Calculated properties

FeSi-type MnSi, (001) in-plane biaxial strain of +1.5% / PET-OMat-S (machine-learned potential) / lowest zone-centre optic mode frequency (negative when imaginary): 190.8 1/cm